Calculated properties

SiO2(101) (α-cristobalite, 4.9 single silanols/nm²), reaction O-AlMe2* + iPrOH → O-AlMe(OiPr)* + CH4 (co-reactant's ligand exchange; following O-H* + AlMe3 → O-AlMe2* + CH4; the grafted Al is bonded to one O and one OH of the surface), in-plane supercell area of 1.63 nm² by transition-state theory on HSE06-D3(BJ)//r²SCAN+rVV10 with a ωB97M-V cluster correction (remark: r2SCAN+rVV10 missed its lab check on barriers) → base-10 log of the elementary-step rate constant, in s⁻¹, from the adsorbed initial state at 100 °C 0.4, base-10 log of the elementary-step rate constant, in s⁻¹, from the adsorbed initial state at 200 °C 3.1, base-10 log of the elementary-step rate constant, in s⁻¹, from the adsorbed initial state at 300 °C 4.8, base-10 log of the elementary-step rate constant, in s⁻¹, from the adsorbed initial state at 400 °C 6.0
atomic H adsorbed on Rh(211) precovered with 1.7 (MeCp) per nm², in-plane cell area 1.78 nm² by rev-vdW-DF2 (remark: this method missed its lab check on clean surfaces; the layer has a lower arrangement that the search missed) → ΔE_form, H2(g) reference -0.61 eV
Ru at the Rh(111)/TiN(001) coincidence interface, solute coverage 1 atom per 1.00 nm², 16:11 coincidence cell, 4.3° rotation, TiN strained 2.4% and -0.8% by r2SCAN meta-GGA (remark: not checked against measurements; an idealized interface, with no sites tried inside the TiN; the host has moments that may be an artifact) → ΔE_seg^s, bulk Rh substitutional site → Rh fracture surface (negative if segregation is favored) -0.09 eV
cubic Zn7MgSe8 (#216), sodium at an interstitial site, ordered alloy by HSE06 + a hydrogenic model with r²SCAN's band mass (remark: a lower state may be missing; the host's gap may be too narrow; this method missed its lab check) → (+/0) thermodynamic transition level above the valence band edge 2.47 eV, (+/0) thermodynamic transition level below the conduction band edge 0.02 eV
vacant O site near the amorphous SiO2/monolayer MoS2 interface, SiO2 (amorphous), 5.1 Å in from interface 1, site with silicon coordination 2, μe at the valence band top of MoS2 (monolayer), energy referred to O2 molecules by HISS (remark: one site in one model; not checked against measurements) → E_form(q = +1) 5.72 eV, E_form(q = 0) 5.33 eV
gas-phase dissociative ionization e⁻ + NiH(iPr-amd) → Ni(iPr-amd)⁺ + H + 2 e⁻, iPr-amd: N,N'-diisopropylacetamidinato by PBE0-D3(BJ)//ωB97X-D3(BJ) (remark: not checked against measurements) → thermodynamic threshold energy at 0 K 8.68 eV
3C-carborundum, indium substituting for carbon, charge state +1, 2 unpaired electrons, free-carrier scattering neglected, defect concentration 1 × 10²⁰ cm⁻³ by HSE06 (partly with r²SCAN force constants) + T-matrix and Boltzmann transport (remark: the same calculation in r2SCAN missed its lab check on dopants that give free carriers; the defect's scattering is probably a little low; leaves out scattering by the defect's spin or reorientation; may not be converged in the phonon mesh; rough, as its electronic state depends on the k-points) → phonon thermal conductivity at 300 K with defect-induced force-constant changes but no mass difference 185 W m⁻¹ K⁻¹
tetragonal ZnMgSe2 (#115), titanium substituting for magnesium, ordered alloy by HSE06 hybrid DFT (remark: this method missed its lab check) → maximum stable charge state, q_max 2 e, lowest value of q among the stable charge states 0.00 e
Si(100)-(2×1)-H phase with all dimers doubly occupied as H–Si–Si–H, band of the skeletal bend at CH bonded to two C and Hf (mixed with the antisymmetric Hf-C stretch of CH bonded to two C and Hf; skeletal bend at C bonded to three C and Hf; the 3rd highest in wavenumber of 3 such; one mode per cell) at the reacting site after the step Si-H* + Hf(MeCp)2Me(OMe) → Si-Hf(MeCp)2(OMe)* + CH4, in-plane cell area of 1.2 nm² by r²SCAN+rVV10 (remark: not checked against measurements; the product may have lower forms) → out-of-plane IR intensity per cell 0.1 km/mol
amorphous In-Ga-Zn-O (In:Ga:Zn = 2:3:1), O atom (neighbours Ga at 1.86 Å (which has 4 O), In at 2.12 Å (6 O), In at 2.30 Å (6 O), Zn at 2.39 Å (5 O)), defect-free quenched configuration #4, spectral broadening 1 eV, measured ZnO peak used as the energy calibration standard by LAK with a full core hole on r²SCAN geometries (remark: not checked against measurements; a learned potential made the glass) → O K-edge absorption cross section at the 1st of 4 peaks 0.87 Mb, maximum cross-section σ_max of O K-edge absorption peak 2 of 4 0.88 Mb, absolute height of the 3rd of 4 oxygen K-edge absorption peaks 0.91 Mb, photoabsorption cross-section σ at O K-edge peak 4 of 4 0.35 Mb
β-trisilicon tetranitride, silicon-boron pair (Si_N–B_Si), charge +1, spin 1/2, on the N site with 3 Si at a mean 1.73 Å, about C1 symmetry, nucleus: Si with 3 N at 1.71 to 1.72 Å and 1 Si at 2.21 Å, 2.21 Å from the atom with the most spin by PBEsol on HSE06 geometries (remark: the isotropic part lacks core polarization) → Fermi-contact hyperfine coupling a for silicon-29 -22.2 MHz, silicon-29 dipolar hyperfine coupling constant (A∥ − A_iso)/2 -3.95 MHz
the aqueous equilibrium [Cr(SO4)(H2O)5]⁺ ⇌ [Cr(SO4)(OH)(H2O)4] + H⁺, ligand, in any protonation state: sulfate by PBE0-D3(BJ)/SMD//B3LYP-D4 with 12 explicit outer waters (remark: the same calculation in ωB97M-V/SMD missed its lab check; the method's mean absolute error on like measurements is 2.2 log units; a structure keeps a stray imaginary mode) → acid dissociation constant (pKa) at 25 °C 5.5
pristine (10-10)-oriented slab of wurtzite-phase ZnO, F atom (in F5Mo; bonded to Mo; F-Mo 1.83 Å) of reacted MoF6 (split into F5MoO (with O from the slab, on Zn) and F (on Zn)), coverage = 0.75/nm2 by PBEsol ΔSCF on r²SCAN+rVV10 geometries (remark: its lab check passed, but had no case like this; other products may be lower; less sure, as electrons probably drifted into a level that the hole pulls down) → F 1s BE (vs. E_vac of the adsorbate-free surface, one-point calibration to experiment) 690.90 eV
reaction 5 Al(CH3CH(CH2)CH3)3(g) + NiCp2(g) → NiAl3(s) + 2 Al(CH3CH(CH2)CH3)2Cp(g) + 11 CH3C(CH2)CH3(g) + 11/2 H2(g) by ωB97M(2) with measured sublimation enthalpies and rev-vdW-DF2's formation energy of the solid (remark: the same calculation in ωB97M-V missed its lab check) → ΔHr at 298 K 5.34 eV
unmodified tantalum (110), ordered monolayer of the alcohol C12H26O (R-OH → RO* + ½ H2, R = dodecyl), packing density 3.72 molecules/nm², 2 per supercell by optB88-vdW on rev-vdW-DF2 geometries (remark: not checked against measurements; noisy by about 0.05 eV) → work function Φ of the uncoated substrate 5.00 eV
gaseous VCl3(OEt), name: trichloro(ethoxo)vanadium by G0W0@ωB97X-D3(BJ)//ωB97X-D3(BJ) (remark: not checked against measurements) → binding energy of occupied level 19, counted from the highest, with levels of like energy grouped 17.1 eV, binding energy of occupied level 20, counted from the highest, with levels of like energy grouped 17.1 eV, binding energy of occupied level 21, counted from the highest, with levels of like energy grouped 21.2 eV, binding energy of occupied level 22, counted from the highest, with levels of like energy grouped 24.8 eV, binding energy of occupied level 23, counted from the highest, with levels of like energy grouped 24.8 eV, binding energy of occupied level 24, counted from the highest, with levels of like energy grouped 31.4 eV